Calculated properties

- orthorhombic ZnAl2SiP4 (space group P222_1, orthorhombic): r²SCAN+rVV10 minimum optical phonon frequency at q = 0 100 1/cm, top of the phonon spectrum at Γ with the LO–TO correction applied 517 1/cm
- Li3TlN (space group P3m1): r²SCAN+rVV10 heat of formation -0.31 eV atom⁻¹
- tetragonal LiLaOTe (space group P4/nmm, tetragonal): r2SCAN meta-GGA density 5.54 g/cm3, energy above the lowest-energy combination of other phases 0 meV/atom, cohesive energy (E_coh) 5.17 eV atom⁻¹
- tetragonal RaBeBr4 (space group I4_1/a, tetragonal): time-dependent LDA TDDFT principal electron energy-loss peak position 21.1 eV
- Li4SrP2 (space group R-3m): r²SCAN+rVV10 density 2.38 g/cm3, energy above the lowest-energy combination of other phases -13 meV/atom, cohesive energy (E_coh) 3.18 eV atom⁻¹
- tetragonal LuIn8P9S36 (space group I-4, tetragonal): r²SCAN+rVV10 total (electronic + ionic) dielectric constant 8.8
- orthorhombic TaH2 (space group Pnma, orthorhombic): r2SCAN meta-GGA density 13.39 g/cm3, energy above the lowest-energy combination of other phases 84 meV/atom, cohesive energy (E_coh) 4.26 eV atom⁻¹, D(E_F) 0.26 per eV per atom
- cubic LuGa3 (space group Pm-3m, cubic): DFT (PBEsol) resistivity of a square wire of width 8 nm at 300 K 23.9 μΩ-cm
- tetragonal BaCa2Ti2H14 (space group I4/mmm, tetragonal): r2SCAN meta-GGA atomic volume 9.7 Å3/atom
- rhombohedral Li2ZnTeSe (space group R3m, rhombohedral): r2SCAN meta-GGA calculated E_g 2.38 eV
- NaBaLuF6 (space group P1): r2SCAN meta-GGA net magnetic moment μ 0.00 μ_B/atom
- BeV2O6 (space group C222): DFT (PBE) atomic volume 12.4 Å3/atom